How well do first-principles methods describe TiGa2 (I41/amd)?

### Lattice constant a
| source | value | notes |
|---|---|---|
| r2SCAN meta-GGA | 3.905 Å | calculated |
| expt. | 3.929 Å | HfGa2 type |